Within r²SCAN, neutral Vac_P (next to 2 Ga and 2 In) in In2Ga3P4As [Cm] (30-atom cell) is found to have a mean outward NN displacement Δr around the defect of -0.182 angstrom and a largest displacement magnitude among host-lattice atoms of 0.527 angstrom.
Neutral Vac_Al in Zr3Rh2AuAl3 [P-62m] (27-atom cell) was studied in r²SCAN, where its mean outward NN displacement Δr around the defect equals -0.045 angstrom and its largest displacement magnitude among host-lattice atoms equals 0.251 angstrom.
Neutral Vac_N (site 3 of 3) in Ti8N4O [P-4m2] (26-atom cell) was studied in r²SCAN, where its mean outward NN displacement Δr around the defect equals 0.012 angstrom and its largest displacement magnitude among host-lattice atoms equals 0.119 angstrom.
Neutral Al_Ti in TiRhCuAl [F-43m] (32-atom cell) was studied in r²SCAN, where its mean outward NN displacement Δr around the defect equals -0.034 angstrom and its largest displacement magnitude among host-lattice atoms equals 0.081 angstrom.
Within GGA-PBEsol, neutral Vac_Bi (site 4 of 4) in CdGa4Bi4S [Cm] (30-atom cell) is found to have a mean outward NN displacement Δr around the defect of -0.245 angstrom and a largest displacement magnitude among host-lattice atoms of 0.817 angstrom.
A neutral Ag-on-Ca antisite (site 1 of 2) in Ca2YAgSe4 [P2/m] (32-atom cell) was studied in GGA-PBEsol, where its mean outward NN displacement Δr around the defect equals 0.004 angstrom and its largest displacement magnitude among host-lattice atoms equals 0.160 angstrom.
Neutral Ge_C (site 1 of 2) in 4H-germanium carbide [P6_3mc] (32-atom cell) was studied in r²SCAN, where its mean outward NN displacement Δr around the defect equals 0.209 angstrom and its largest displacement magnitude among host-lattice atoms equals 0.283 angstrom.
Neutral Vac_Sr (16-fold site) in SrPt3 [R-3m] (36-atom cell) was studied in r²SCAN, where its mean outward NN displacement Δr around the defect equals -0.044 angstrom and its largest displacement magnitude among host-lattice atoms equals 0.244 angstrom.
A neutral Ta vacancy (4-fold site) in KTaO3 [C2/c] (40-atom cell) was studied in r²SCAN, where its mean outward NN displacement Δr around the defect equals -0.070 angstrom and its largest displacement magnitude among host-lattice atoms equals 0.885 angstrom.
A neutral Cs vacancy (site 3 of 3) in Cs3RbS2 [P-4m2] (24-atom cell) was studied in r²SCAN, where its mean outward NN displacement Δr around the defect equals 0.109 angstrom and its largest displacement magnitude among host-lattice atoms equals 0.282 angstrom.
Neutral Sn_Te (site 1 of 3) in ZrSnS2Te2 [Cm] (24-atom cell) was studied in r²SCAN, where its mean outward NN displacement Δr around the defect equals 0.066 angstrom and its largest displacement magnitude among host-lattice atoms equals 0.847 angstrom.
Within r²SCAN, neutral Vac_Cu in YCo3Cu2 [P6/mmm] (36-atom cell) is found to have a mean outward NN displacement Δr around the defect of -0.016 angstrom and a largest displacement magnitude among host-lattice atoms of 0.225 angstrom.
Within r²SCAN, a neutral Sn vacancy (site 3 of 3) in Ba2AgZn3Sn4 [P-4m2] (30-atom cell) is found to have a mean outward NN displacement Δr around the defect of -0.315 angstrom and a largest displacement magnitude among host-lattice atoms of 0.747 angstrom.
Neutral Vac_Al (next to 4 Sb) in GaAl4PSb4 [Cm] (30-atom cell) was studied in GGA-PBEsol, where its mean outward NN displacement Δr around the defect equals -0.384 angstrom and its largest displacement magnitude among host-lattice atoms equals 0.434 angstrom.
Within r²SCAN, neutral Vac_Cu in Pd2CuSn [P4/mmm] (32-atom cell) is found to have a mean outward NN displacement Δr around the defect of -0.011 angstrom and a largest displacement magnitude among host-lattice atoms of 0.083 angstrom.
Neutral Vac_Zr in Zr2TiGeO8 [C2/m] (36-atom cell) was studied in HSE, where its mean outward NN displacement Δr around the defect equals 0.200 angstrom and its largest displacement magnitude among host-lattice atoms equals 0.486 angstrom.
Within r²SCAN, neutral Pd_Al (next to 6 Al, 2 Pd and 6 Ru) in Ru3PdAl4 [Pmmm] (32-atom cell) is found to have a mean outward NN displacement Δr around the defect of 0.007 angstrom and a largest displacement magnitude among host-lattice atoms of 0.073 angstrom.
Within r²SCAN, a neutral O vacancy (5-fold site) in BaO2F [R3m] (32-atom cell) is found to have a mean outward NN displacement Δr around the defect of -1.613 angstrom and a largest displacement magnitude among host-lattice atoms of 1.613 angstrom.
Neutral Si_Ge (site 3 of 7) in Ge7SiC4 [P3m1] (36-atom cell) was studied in r²SCAN, where its mean outward NN displacement Δr around the defect equals -0.098 angstrom and its largest displacement magnitude among host-lattice atoms equals 0.099 angstrom.
Within r2SCAN+rVV10, neutral Vac_Te (site 2 of 4) in TiMo3Te8 [Pmm2] (24-atom cell) is found to have a mean outward NN displacement Δr around the defect of -0.049 angstrom and a largest displacement magnitude among host-lattice atoms of 0.063 angstrom.
A neutral Ba vacancy (14-fold site) in Ba3Au [Cmcm] (24-atom cell) was studied in r²SCAN, where its mean outward NN displacement Δr around the defect equals 0.152 angstrom and its largest displacement magnitude among host-lattice atoms equals 0.155 angstrom.
Within r²SCAN, neutral Pd_Ag in Zr4PdAg [P4/mmm] (24-atom cell) (remark: doubtful: the result may have an error that comes from the set-up or the analysis) is found to have a mean outward NN displacement Δr around the defect of -0.025 angstrom.
Neutral Vac_Ta (site 2 of 2) in HfTa2Nb3C6 [P3m1] (48-atom cell) was studied in r²SCAN, where its mean outward NN displacement Δr around the defect equals 0.060 angstrom and its largest displacement magnitude among host-lattice atoms equals 0.085 angstrom.
Neutral Vac_Si (next to 3 C and 1 Ge) in Si3C2Ge [C222] (24-atom cell) was studied in GGA-PBEsol, where its mean outward NN displacement Δr around the defect equals -0.432 angstrom and its largest displacement magnitude among host-lattice atoms equals 1.885 angstrom.